Task: estimate the HSE result for the (001) surface of CrBr2 (space group P42/mnm) (9.4 Å film).
Answer: maximum local spin moment 3.799 μB

Q: What does r²SCAN give for a neutral native Ge interstitial (Ge<sub>i</sub>) in SnGe (space group R3m) (32-atom cell, Sn-rich)?
A: The E<sub>form</sub> is 2.83 eV.

Q: What does HSE give for Sc<sub>2</sub>InAlN<sub>4</sub> (110) (space group P4mm) (8.9 Å film)?
A: The calculated smallest direct gap is 2.303 eV.

Q: What does HSE give for As substituting for Te (AsTe) in a sheet of Ga<sub>2</sub>S<sub>2</sub>Te (1 in 12) (remark: doubtful)?
A: The electron work function is 5.31 eV.

Task: estimate the r²SCAN result for a neutral native As interstitial (As<sub>i</sub>) in In<sub>2</sub>Ga<sub>2</sub>P<sub>3</sub>As (space group Fmm2) (32-atom cell).
Answer: calculated E<sub>LUMO</sub> − E<sub>HOMO</sub> 0.000 eV

Q: What does BEEF-vdW give for YCu<sub>4</sub>Ga<sub>8</sub> (space group C2/m)?
A: The electronic density of states near the Fermi level (within about 0.4 eV) is 0.292 states/eV per atom.

Task: estimate the r²SCAN result for neutral Pd on the Se site (PdSe) in Pd<sub>8</sub>Zn<sub>2</sub>Se (space group P4/mmm) (44-atom cell).
Answer: average displacement of first-nearest-neighbor atoms away from the defect site 0.064 Å and maximum host-atom displacement 0.072 Å

Q: What does r2SCAN+D3(BJ)-ATM give for neutral O at an interstitial site (O<sub>i</sub>) in PdAu (space group C2/m) (36-atom cell, Pd-rich) (remark: doubtful: it includes the strain energy of another functional's geometry)?
A: The E<sub>form</sub> is 1.05 eV.